First-principles data

When the neutral Zn vacancy in rhombohedral Zn₃Mg₄O₇ (R3, no. 146) (28-atom supercell) is calculated with optB88-vdW, the total magnetization of the cell is 1.993 Bohr magnetons and the largest local spin magnetic moment μ_spin is 0.248 Bohr magnetons. We ran r²SCAN on monoclinic ThCsS₂F (P2₁/m, no. 11) and found that its shortest interatomic contact is 2.187 Å. We ran GAM on the neutral Rh vacancy (site 2 of 4) in monoclinic Rh₇Sc₃P₄ (C2/m, no. 12) (28-atom simulation cell, with respect to the elemental phases) (remark: doubtful: it includes the strain energy of another functional's geometry) and found that its E_f is 2.55 eV. When monoclinic V₅Ti (110) (C2/m, no. 12) (slab thickness = 3.6 Å) is calculated with r²SCAN, the average nearest-neighbor distance is 2.307 Å, the vertical distance between the film's topmost and bottommost nuclei is 2.040 Å and the shortest interatomic contact is 2.186 Å. When a (010) slab of SnAg₅Au₆ (~9 Å thick ({11-20} of the parent hexagonal lattice), outermost Ag replaced by Li) is calculated with DFT-LDA, the electronic density of states near the Fermi level (within about 0.2 eV) is 0.322 states/eV per atom. When a neutral interstitial C atom in rhombohedral Y₈Si₃Te₄Se (R-3m, no. 166) (32-atom supercell) is calculated with rMS-RPBEl, the electronic density of states near the Fermi level (within about 0.4 eV) is 0.280 states/eV per atom. When a (110) film of BeSnSb2 (about 11 Å thick (on the ordered crystal's own axes), with P for the outermost Sb) is calculated with HISS, the computed minimum direct energy gap is 0.804 eV. When the neutral vanadium vacancy in rhombohedral V₂Ti₂C₃N (R-3m, no. 166) (32-atom supercell) is calculated with PBEsol+DMFT, the maximum PM-phase persistent d-shell moment is 0.118 Bohr magnetons and the maximum instantaneous local moment of a d shell is 1.724 Bohr magnetons. When triclinic ordered W₀.₅Mo₀.₅S₀.₂₅Te₁.₇₅ (P1, no. 1) is calculated with HSE, the computed maximum gap around the Fermi energy is 0.970 eV and the computed occupied-unoccupied gap is 0.970 eV. We ran GGA-PBEsol on orthorhombic PbGe₄ (Imm2, no. 44) and found that its heat of formation is 0.15 eV atom⁻¹. When rhombohedral Sc₃C (11-20) (R-3m, no. 166) (slab thickness = 4.9 Å) is calculated with r²SCAN, the average nearest-neighbor distance is 2.372 Å, the vertical distance between the film's topmost and bottommost nuclei is 3.063 Å and the shortest interatomic contact is 2.127 Å. We ran HSE on tetragonal Rh₂FeGe (100) (I4/mmm, no. 139) (slab thickness = 5.9 Å) and found that its magnetic moment is 1.02 μ_B/atom. We ran r²SCAN on Mo3IrPt2 (P2/m) and found that its lattice constant a is 4.901 Å, its unit-cell edge length b is 2.743 Å, its cell length c is 13.37 Å, its density ρ is 16.08 g/cm³, its average nearest-neighbor distance is 2.717 Å and its lattice parameter β (conventional cell) is 90.05 °. When a neutral P-on-Cu antisite defect in tetragonal Cu₄YP₂ (P4₂/mnm, no. 136) (28-atom supercell) is calculated with r²SCAN, the average nearest-neighbor outward relaxation at the defect site is 0.070 Å and the maximum change in position of a host atom is 0.514 Å. We ran HSE on substitutional Ag on the Zn site (site 4 of 6) in trigonal ordered Mg₀.₂₅Zn₀.₇₅S₀.₅Se₀.₅ (P3m1, no. 156) (1/18 substitution) and found that its computed maximum gap around the Fermi energy is 2.200 eV and its computed occupied-unoccupied gap is 0.000 eV. When a (001) slab of ZnSr (thickness ≈ 12 Å, Hg substituted for the outermost Zn) is calculated with optPBE-vdW, the electronic density of states near the Fermi level (within about 0.2 eV) is 0.956 states/eV per atom. When monoclinic Al₁₄GeP₁₀Sb₅ (C2, no. 5) is calculated with r²SCAN, the lattice constant a is 12.73 Å, the unit-cell edge length b is 17.08 Å and the cell length c is 9.015 Å. We ran DFT-LDA on orthorhombic CoYGe₂ (100) (Cmcm, no. 63) (slab thickness = 4.1 Å) (remark: doubtful: it includes the strain energy of another functional's geometry) and found that its specific surface energy is 1.48 J/m^2. We ran r²SCAN+SOC on a neutral Cu-on-Au antisite in AgCu4AuSn2 (Amm2) (32-atom cell) and found that its electronic density of states near the Fermi level (within about 0.4 eV) is 0.257 states/eV per atom. We ran GGA-PBEsol on cubic SnYBa₂O₆ (Fm-3m, no. 225) and found that its lattice constant a is 8.500 Å. Experiment gives undoped CuAlSe2 (chalcopyrite, I-42d) a band gap of 2.67 eV. We ran LC-ωPBE on substitutional Zn on the Cu site in tetragonal CuAlSe₂ (copper aluminum selenide) (P4₂/m, no. 84) (1/8 substitution) (remark: doubtful: the cell's symmetry or starting geometry may have kept it from a lower structure) and found that its computed maximum gap around the Fermi energy is 5.552 eV and its computed occupied-unoccupied gap is 5.552 eV. When tetragonal GaCo₄Sc₅ (110) (P4/mmm, no. 123) (slab thickness = 8.8 Å) is calculated with r²SCAN, the magnetic moment is 0.21 μ_B/atom. We ran AK13 on trigonal GaIn₂Sc₃N₆ (P-3m1, no. 164) and found that its computed maximum gap around the Fermi energy is 1.297 eV and its computed occupied-unoccupied gap is 1.297 eV. We ran r²SCAN on the neutral Zn vacancy (site 4 of 5) in trigonal ordered Hg₀.₃₇₅Zn₀.₆₂₅S₀.₇₅Se₀.₂₅ (P3m1, no. 156) (48-atom simulation cell, with respect to the elemental phases) and found that its E_f is 3.36 eV.